DFT results

With rev-vdW-DF2, we obtain for Ru(acac)2(CO)₂(ads) → Ru(acac)2(CO)(ads) + CO(ads) on B-precovered Ru(101̄5) (10.6 B/nm²) (1.69 nm² cell, acac: acetylacetonate) (remark: the surface itself rearranges; the search may have missed a lower arrangement of the layer; DFT didn't follow the whole path) a Ru-C distance in the transition state (breaking bond) of 1.88 Å, a magnitude of the transition state's imaginary frequency (rigid slab) of 67 cm-1, a net Bader charge on the adsorbate in the transition state of -0.44 e and a zero-point correction to the forward barrier of -0.06 eV.
Calculations on an In atom (bonded to 6 O; 3.91 Å from the defect) at an O vacancy with one H 2.5 Å away (charge -1; as H on metal; the missing O was bonded to 2 In and 1 Ga; the metals nearest to the vacant site are In at 1.4 Å, Ga at 1.6 Å, In at 2.2 Å, In at 3.2 Å and In at 3.5 Å) in a-InGaZnO (In:Ga:Zn = 10:1:1) with LAK on r2SCAN geometries (remark: such values missed their lab check, which had only other elements; a learned potential made the glass; metals trap two of the electrons, and in HSE06 such forms are almost never as stable as charge +1; the sign means little, as η is near 1) yield a quadrupole coupling C_Q of ¹¹⁵In of -140 MHz.
With PBEsol on HSE06 geometries, we obtain for Co on Hf's site in HfZrO4 (space group Pc) (polar orthorhombic phase, Hf and Zr in alternate (001) planes, charge -1, spin 2, about C1 symmetry) a net spin on all the Co atoms of 2.92 electrons, a net spin on all the Hf atoms of 0.02 electrons, a net spin on all the O atoms of 1.02 electrons and a net spin on all the Zr atoms of 0.03 electrons.
Calculations on Sc on Si's site next to interstitial C in 4H-SiC (space group P63mc) (4H polytype, charge 0, spin 1/2, on the quasi-cubic site of Si, about Cs symmetry, nucleus: Si with 4 C at 1.83 to 1.95 Å, 4.6 Å from the atom with the most spin) with HSE06 yield a net spin on the atom (in its Voronoi cell) of 0.010 electrons, a net s spin on the atom (in its PAW sphere) of 0.002 electrons, a net p spin on the atom (in its PAW sphere) of 0.004 electrons and a net d spin on the atom (in its PAW sphere) of 0.003 electrons.
With r2SCAN, we obtain for an O atom (bonded to 2 In and 1 Ga; 3.82 Å from the defect) at interstitial H (charge -1; as a hydroxyl; nearest metals Zn at 2.3 Å, In at 2.5 Å, Zn at 2.5 Å, In at 2.7 Å and In at 3.0 Å) in a-InGaZnO (In:Ga:Zn = 3:1:1) (remark: such values missed their lab check; a learned potential made the glass; metals trap two of the electrons, and in HSE06 such forms are almost never as stable as charge +1) a quadrupole coupling C_Q of ¹⁷O of 5.52 MHz and a field-gradient asymmetry η of 0.42.
Calculations on an Y–Nb defect pair (Y_Hf–Nb_Hf) in monoclinic HfO₂ (space group P2₁/c) (charge +1, spin 1/2, about C1 symmetry, nucleus: Nb with 7 O at 1.88 to 2.24 Å, part of the defect, 3.71 Å from the atom with the most spin) with HSE06 yield a net spin on the atom (in its Voronoi cell) of -0.001 electrons and a net d spin on the atom (in its PAW sphere) of -0.001 electrons.
Calculations on an added Cl atom (bonded to 1 Hf at 2.50 Å and 1 Zr at 2.50 Å with an angle of 104°; 0.1 Å into the amorphous SiO2 from the interface) at an O vacancy with added Cl (charge +1; 0.1 Å into the amorphous SiO2 from the interface) in a stack of orthorhombic Hf0.5Zr0.5O2(100) on amorphous SiO2 with r2SCAN ΔSCF on HSE06 geometries (remark: atoms' shifts narrowly missed their lab check; one small model of the interface; the alloy is an ordered stand-in) yield a core-level Cl 2p3/2 binding energy (from the valence band maximum of orthorhombic Hf0.5Zr0.5O2, calibrated to one measured line) of 196.63 eV.
With HSE06 on r2SCAN geometries, we obtain for an In atom (bonded to 4 O; to 5 O without the defect; 2.60 Å from the defect) at an O vacancy (charge +2; the missing O was bonded to 2 In, 1 Ga and 1 Zn; nearest metals Zn at 2.0 Å, Ga at 2.5 Å, In at 2.6 Å, In at 2.7 Å and Ga at 2.8 Å) in a-InGaZnO (In:Ga:Zn = 2:1:2) (remark: such values missed their lab check, which had only other elements; a learned potential made the glass) a quadrupole coupling C_Q of ¹¹⁵In of 225 MHz.
With RPBE//r2SCAN+rVV10, we obtain for the reaction Sc* + 3 F* + 3 Zn(C2H5)2(g) → Sc vacancy + Sc(C2H5)3(g) + 3 ZnF(C2H5)(g) at a top Sc atom (originally bonded to 5 F) on 5-coordinated surface site of ScF₃ (100) (1.62 nm² supercell) (remark: r2SCAN+rVV10 missed its lab check on which materials etch; includes a rearrangement of the surface; the vacancy's form may be peculiar to r2SCAN+rVV10) an overall reaction energy per atom removed of 8.92 eV.
With LAK on r2SCAN geometries, we obtain for an O atom (bonded to 3 Ga; 3.41 Å from the defect) at an O vacancy (charge +2; the missing O was bonded to 4 Ga; nearest metals Ga at 2.1 Å, Ga at 2.1 Å, Ga at 2.3 Å, Ga at 2.4 Å and Ga at 3.1 Å) in amorphous Ga2O3 (remark: such values missed their lab check; a learned potential made the glass) a quadrupole coupling C_Q of ¹⁷O of 5.36 MHz.
Calculations on the reaction Ni(tmeda)Cl2* + Al(CH3)3* → Ni(tmeda)Cl* + Al(CH3)3Cl* on Ni(111) (tmeda: tetramethylethylenediamine) with harmonic transition-state theory on optB88-vdW//rev-vdW-DF2 (remark: the same calculation in rev-vdW-DF2 missed its lab check on barriers; a bond is so stretched that an adsorbate may be little more than its pieces; the path may rise further; only an estimate, as no saddle converged) yield a log10 of the backward rate constant in s⁻¹ (300 °C, per site at unit coverages) of 6.0.
With HSE06 at r2SCAN's lattice, we obtain for Mg on Zr's site next to Si on Zr's site in monoclinic ZrO2 (space group P21/c) (charge -2, C1 symmetry) (remark: the structure may be metastable in r2SCAN) a mean distance from Si to 3 O neighbours (for the defect's Si) of 1.637 Å.